Calculated properties

The reaction imidazole → N2C3H3* + H* (by N-H scission) on OH-terminated amorphous HfO2 (6.7 OH nm⁻²) (1.19 nm² surface unit cell) was studied in optB88-vdW//r2SCAN+rVV10 (remark: r2SCAN+rVV10 missed its lab check on barriers; one patch of a glass that a learned potential made), where its reaction barrier from the adsorbed state equals 0.77 eV and its apparent activation energy relative to the separated reactants equals -0.76 eV.
Within binary-encounter-Bethe (BEB) theory on Hartree-Fock orbitals with an ωB97M-V threshold, gaseous AlCl(OSiMe3) (name: chloro(trimethylsiloxo)aluminium) (remark: not checked against measurements) is found to have a total cross section for ionization by electron impact at 70 eV of 18.7 Å², a total cross section for ionization by electron impact at 100 eV of 18.0 Å², a total cross section for ionization by electron impact at 200 eV of 14.1 Å², a total cross section for ionization by electron impact at 500 eV of 8.16 Å² and a total cross section for ionization by electron impact at 1000 eV of 4.92 Å².
Within PBE0-D3(BJ)/SMD//B3LYP-D4, the Si-O bond-breaking step in wet etching of SiO2 (modeled by the Si(OH)3-OSiH3 cluster) by liquid water (extra explicit H2O: 4, medium: pure water, mechanism: associative) (remark: this method missed its lab check; the change with temperature is unreliable) is found to have a lg(k/s⁻¹) per bond from Eyring theory in pure H2O at 80 °C of -0.8 and a lg(k/s⁻¹) per bond from Eyring theory in pure H2O at 160 °C of -0.3.
Within transition-state theory on rev-vdW-DF2//r2SCAN+rVV10, (cyclopentadienyl)tris(dimethylamido)hafnium adsorbed on a full inhibitor layer of hexafluoroacetylacetone (enol) (bound by Hhfac + NH2* → C5HO2F6* + NH3; 1.7 per nm²) on amorphous Si3N4 with 4.3 NH2 and 4.3 NH per nm² (1.16 nm² cell, gas at 10 Pa) (remark: not checked against measurements; one patch of a glass that a learned potential made; the slab has a lower form; with estimated vibrations) is found to have a log10 of the equilibrium fractional coverage of the molecular (non-dissociated) precursor state at 250 °C, ignoring its reactions of -10.5.
a regular Sn-Al bond with added H near the interface of amorphous Al2O3 on SnO(001) (0.7 Å from interface 1 on the SnO side) was studied in HISS (remark: one site in one model; the passivant doesn't stay bonded at the defect; the defect moves or rebonds away from this site; not checked against measurements), where its E_b vs. free H atom (E_F = E_V of SnO, positive when bound) equals 2.33 eV, its energy gain on capture of a neutral H atom from vacuum (Fermi level at the centre of the SnO gap, positive if exothermic) equals 2.13 eV and its binding energy relative to an isolated H atom with the Fermi level at the conduction band minimum of SnO (positive = bound) equals 1.93 eV.
Within optB88-vdW//rev-vdW-DF2, CNH2 adsorbed on Sc/Si-terminated ScSi(010) (axes c < a < b) (remark: the same calculation in rev-vdW-DF2 missed its lab check; the program warned about an electronic state) is found to have a ΔE_form with CH4, NH3 and H2 gases as the energy reference of 1.66 eV.
Within PBE0-D3(BJ)//ωB97X-D3(BJ), the gas-phase dissociative electron attachment e⁻ + GeH2Et2 → GeH2Et + C2H5⁻ (remark: not checked against measurements) is found to have a 0 K thermochemical limit for the reaction of 3.46 eV.
cubic lanthanum dihydride (r2SCAN-relaxed structure) was studied in r²SCAN, where its Fermi velocity averaged over the Fermi surface equals 5.59 ×10⁵ m/s.